Calculated properties

Compound  Symmetry  Case  Method  Bulk modulus [GPa]
antifluorite Li2Te  -  pressure: 1.5 GPa  DFT (PBEsol)  33
TiRu2Ta  P4/mmm  -  r2SCAN meta-GGA  250
Mo2Ti2CN  I-4m2, no. 119  -  DFT (PBEsol)  207
intermetallic Ti2RuAl  P4/mmm, no. 123  in the Ti2RuCu lattice  SevenNet-l3i5 (machine-learned potential)  175